Computed values

Crystal	Space group	System	Theory	Remark	Result	measured
trigonal Nb$_{2}$CN(10-10) surface	P-3m1	thickness t = 5.2 Å	SevenNet-l3i5 (machine-learned potential)	-	surface energy σ 2.22 J/m²	-
SnPtS2Se2	P2/m	sheet, 1 layer	r2SCAN+D3(BJ)	-	electron affinity χ 4.80 eV	-
hexagonal close-packed osmium	-	neutral point defect O$_{\mathrm{i}}$, pure-element reservoirs, 36-atom supercell	PBEsol	doubtful	E$_{f}$ 2.75 eV	-
monoclinic Sb$_{4}$SSe$_{2}$Te$_{3}$	Cm	-	r2SCAN+rVV10	doubtful: the gap is so narrow that the bands may be inverted	hole eff. mass (directional harmonic avg.) 0.107 m_e	-
tetragonal Li$_{2}$TiGeO$_{5}$	P4/nmm	point defect Bi$_{\mathrm{Ge}}$, 1-in-4 replacement	PBEsol	-	a 6.676 Å; c lattice constant 4.506 Å; doped-site bond distance d$_{avg}$, averaged over the 4 nearest neighbours 2.123 Å; volume change per atom 4.066 %	-
tetragonal ScInAl$_{2}$N$_{4}$	I-4	neutral point defect V$_{\mathrm{N}}$, pure-element reservoirs, 32-atom supercell	LDA	doubtful: it includes the strain energy of another functional's geometry	E$_{f}$ 4.28 eV	-
CdInAlO4	R3m	(11-20) surface, 8.4 Å film	PBE	-	surface energy σ 0.76 J/m²	-
rhombohedral barium titanate	-	point defect In$_{\mathrm{Ti}}$, 1-in-7 replacement	HSE06	-	theoretical max. energy gap near E$_{F}$ 3.724 eV; theoretical energy of the lowest unoccupied state relative to the highest occupied state 0.000 eV; maximum site-projected spin moment 0.085 μB	undoped BaTiO3 (perovskite, P4mm): band gap 3.3 eV (approximate)